Simulation summary

the aqueous cleavage of the Ge-Si bond of Ge(SiH3)2F-SiH3 (a cluster model of SiGe) by water, 3 further explicit waters, in pure water, associative path | PBE0-D3(BJ)/SMD//B3LYP-D4 (remark: this method missed its lab check; no saddle was found, so a constrained structure stands in for it) | Gibbs energy of the first transition state relative to the separated reactants (Ge-O forms, 25 °C): 36.3 kJ/mol
bare W(110) surface, HfCl4 adsorbed on a full inhibitor layer of C6H6 (bound by C6H6 → C6H5* + ½ H2; 2.7 per nm²), simulation cell cross-section 1.48 nm² | transition-state theory on rev-vdW-DF2//r2SCAN+rVV10 (remark: not checked against measurements; with estimated vibrations) | log10 of the rate constant of molecular desorption in s⁻¹ (150 °C): 12.8
gas-phase reaction IrCp(CO)(NH3) → IrCp(CO) + NH3 | a collision-limit estimate on r2SCAN-D4//PBE0-D3(BJ) (remark: not checked against measurements; a ground state's spin is unsure) | log10 of an upper bound on the high-pressure rate constant in s⁻¹ (200 °C): 3.2 | log10 of an upper bound on the high-pressure rate constant in s⁻¹ (300 °C): 5.8 | log10 of an upper bound on the high-pressure rate constant in s⁻¹ (400 °C): 7.7
amorphous In-Ga-Zn-O (In:Ga:Zn = 4:2:3), H atom (neighbours Ga at 1.64 Å (which has 3 O), In at 1.92 Å (5 O); nearest O at 2.66 and 2.77 Å) at an O vacancy holding one H (charge +1; as H on metal; the missing O was bonded to 2 In and 1 Ga; nearest metals Ga at 1.6 Å, In at 2.1 Å, In at 2.9 Å, In at 3.1 Å and Ga at 3.2 Å) | r2SCAN (remark: such values missed their lab check, which had only other elements; a learned potential made the glass) | quadrupole coupling C_Q of ²H: 0.076 MHz | field-gradient asymmetry η: 0.20
Al-terminated CsCl-type NiAl(111) under a thin melt-quenched SiO2 layer, layer of 40 atoms per nm², mean of 2 samples, 128 Å² surface cell | r2SCAN (remark: a learned potential made the layer) | mean Al-O bond length between added atoms and the substrate: 1.85 Å | mean Al-Si bond length between added atoms and the substrate: 2.58 Å | mean Ni-O bond length between added atoms and the substrate: 2.08 Å | mean Ni-Si bond length between added atoms and the substrate: 2.34 Å
(0001)-oriented wurtzite-phase ZnO, surface-hydroxylated to 5.6 bridging OH groups/nm², Mo atom (in ClMoO2; bonded to 2 O and Cl, and to 2 O of the surface) of the adsorbed product of the step O-H* + MoO2Cl2 → O-MoO2Cl* + HCl, coverage 0.92 × 10¹⁴ cm⁻² | r2SCAN on r2SCAN+rVV10 geometries (remark: the slab has an unscreened polarization field; the product may have lower forms; less sure, as electrons probably drifted into a level that the hole pulls down) | Bader charge of Mo (with the core hole, counting its charge): 2.33 e | adsorbate's gain of Bader electrons with the core hole (which overstates the charge transfer): 0.69
alpha-aluminium oxide, point defect Zn(Al), μ_i = μ_i(pure element) for every species | r2SCAN with HSE06 band edges (remark: not checked against measurements) | formation energy with Fermi level in mid gap: 4.10 eV | most stable charge with Fermi level in mid gap: -1 e
decomposition of adsorbed Mo(C2H5)F3 to adsorbed MoF3 and adsorbed C2H5 on the Mo(110) surface | rev-vdW-DF2 | Mo-C distance in the transition state (breaking bond): 2.38 Å | magnitude of the transition state's imaginary frequency (rigid slab): 93 cm-1 | net Bader charge on the adsorbate in the transition state: -1.16 e | zero-point correction to the forward barrier: -0.04 eV
dangling bond of C3≡Si• type near the Al2O3/4H-SiC(0001) interface, 0.8 Å into the 4H-SiC from interface 1, the Si face, (0001), of 4H-SiC against Al2O3, total charge +1, reaction: Si-H + H in a bond of the channel → bare Si + H2 | HISS (remark: one path at one site in one model; an end point may not be fully relaxed; the path dips below its end; the same calculation in HSE06 missed its lab check) | energy of the final state relative to the neutral dangling bond alone, H2 in the gas and a hole at the valence edge of 4H-SiC: -2.09 eV
the aqueous cleavage of the Si-C bond of Si(OH)3-CH3 (a cluster model of a low-k organosilicate) by acid hydrolysis with H3O⁺, 3 further explicit waters, etchant at 1 mol/L, dissociative path | ωB97M-V/C-PCM//B3LYP-D4 (remark: this method missed its lab check; probably too high, as the hydronium must stay beside the bond) | Gibbs energy barrier at 25 °C (largest rise from the reactants or any minimum reached first): 173.4 kJ/mol | log10 of the Eyring rate per bond in s⁻¹ (25 °C, 1 mol/L of etchant): -17.6
gas-phase reaction Ru(iPr-amd)2(CO)2 + H2 → RuH(iPr-amd)(CO)2 + HiPr-amd, iPr-amd: N,N'-diisopropylacetamidinato | r2SCAN-D4//PBE0-D3(BJ) (remark: not checked against measurements) | reaction enthalpy at 298 K: 70.1 kJ/mol
gas-phase reaction Hf(MeCp)2(CH3)2 + SiH3NHSiH3 → Hf(N(SiH3)2)(MeCp)(CH3)2 + MeCpH, second reactant: a molecular model of an imide bridge; surface modeled: silicon nitride; MeCpH: 1-methylcyclopentadiene | transition-state theory with Eckart tunneling on ωB97M-V//ωB97X-D3(BJ) (remark: not checked against measurements) | log10 of the rate constant in cm³ molecule⁻¹ s⁻¹ (100 °C, high-pressure limit): -34.5 | log10 of the rate constant in cm³ molecule⁻¹ s⁻¹ (200 °C, high-pressure limit): -30.8 | log10 of the rate constant in cm³ molecule⁻¹ s⁻¹ (300 °C, high-pressure limit): -28.3 | log10 of the rate constant in cm³ molecule⁻¹ s⁻¹ (400 °C, high-pressure limit): -26.4